First-principles data

DFT-HSE06 run on O interstitial near the amorphous ZrO2/amorphous Al2O3 interface, host a-Al2O3, depth from interface 2: 5.1 Å, bonded neighbors: 2 O at q = +2, 3 Al at q = -2 (remark: one site in one model; its depth differs with its charge; this method missed its lab check) finished: one third of the trace of the 17O hyperfine tensor A, atom with the most spin, charge state +1 = -45.6 MHz
DFT-HSE06 run on an O vacancy with added 2 F near the interface of amorphous La2O3 on amorphous HfO2, 0.5 Å into the amorphous HfO2 from interface 1 (remark: one site in one model; its depth differs with its charge; this method missed its lab check) finished: one third of the trace of the 17O hyperfine tensor A, atom with the most spin, charge state +3 = -42.1 MHz
DFT-HSE06 run on O interstitial near the amorphous HfO2/amorphous InGaZn4O7 interface, at a depth of 2.4 Å in amorphous HfO2 from interface 1, bonded to 3 Hf + 1 O for q = +2 and to 4 Hf for q = -2 (remark: one site in one model; its depth differs with its charge; this method missed its lab check) finished: one third of the trace of the 17O hyperfine tensor A, atom with the most spin, charge state +1 = -60.0 MHz
DFT-HSE06 run on interstitial O near the interface of orthorhombic HfO2(100) on amorphous SiO2, 0.5 Å into the amorphous SiO2 from interface 1, bonded to 1 Hf + 1 O at charge +1, bonded to 1 Hf + 1 Si at charge -2 (remark: one site in one model; this method missed its lab check) finished: one third of the trace of the 17O hyperfine tensor A, atom with the most spin, charge state -1 = -42.9 MHz
DFT-HSE06 run on Al on Si's site near the interface of SiO2 on the polar faces of Al0.25Ga0.75N, 5.9 Å into the amorphous SiO2 from interface 1, the metal face, (0001), of Al0.25Ga0.75N against SiO2, at a site bonded to 4 O (remark: one site in one model; this method missed its lab check) finished: one third of the trace of the 17O hyperfine tensor A, atom with the most spin, charge state 0 = -81.8 MHz
DFT-HSE06 run on interstitial O near the interface of amorphous HfO2 on amorphous InGa3Zn2O8, 0.1 Å into the amorphous HfO2 from interface 2, bonded to 1 In + 2 O at charge +2, bonded to 2 Ga + 1 In + 1 Zn at charge -2 (remark: one site in one model; the defect moves or rebonds away from this site; its depth differs with its charge; this method missed its lab check) finished: one third of the trace of the 17O hyperfine tensor A, atom with the most spin, charge state +1 = -54.7 MHz
HSE06+D3(BJ) run on oxygen interstitial (O_i) in the vicinity of the monolayer WS2/a-HfO2 interface, 0.3 Å into the monolayer WS2 from interface 1, bonded to 3 Hf at charge +1, bonded to 3 Hf at charge -2 (remark: one site in one model; the defect moves or rebonds away from this site; its depth differs with its charge; this method missed its lab check) finished: one third of the trace of the 17O hyperfine tensor A, atom with the most spin, charge state +1 = -52.8 MHz
DFT-HSE06 run on F interstitial near the amorphous Al2O3/amorphous InGaZn4O7 interface, within the a-InGaZn4O7 film, 7.0 Å away from interface no. 1, (1 In, 1 Zn)-coordinated at net charge +1, (1 In, 1 Zn)-coordinated at net charge -1 (remark: one site in one model; this method missed its lab check) finished: one third of the trace of the 17O hyperfine tensor A, atom with the most spin, charge state 0 = -62.9 MHz
DFT-HSE06 run on N on O's site near the interface of amorphous Al2O3 on amorphous In3GaZn2O8, 2.4 Å into the amorphous In3GaZn2O8 from interface 1, at a site bonded to 2 Ga + 1 Zn (remark: one site in one model; this method missed its lab check) finished: one third of the trace of the 17O hyperfine tensor A, atom with the most spin, charge state +3 = -35.7 MHz
DFT-HSE06 run on interstitial O near the interface of orthorhombic Hf0.5Zr0.5O2(100) on amorphous SiO2, 0.1 Å into the orthorhombic Hf0.5Zr0.5O2 from interface 1, bonded to 2 Hf + 1 Zr at charge +1, bonded to 1 Hf + 1 Si + 1 Zr at charge -2 (remark: one site in one model; the defect moves or rebonds away from this site; this method missed its lab check) finished: one third of the trace of the 17O hyperfine tensor A, atom with the most spin, charge state +1 = -49.3 MHz